Simulation summary

optB88-vdW//rev-vdW-DF2 predicts that the reaction Ru(CH2CHCHCH2)(PhEt)* → Ru(CH2CHCHCH2)* + PhEt* on Ru(0001) precovered with 0.6 PhEt per nm² (1.59 nm² cell, PhEt: ethylbenzene) (remark: the same calculation in rev-vdW-DF2 missed its lab check on clean surfaces' barriers; the clean surface was searched harder than the layer) has a transition-state energy relative to that on the clean surface, both referenced to the gas phase of 0.53 eV.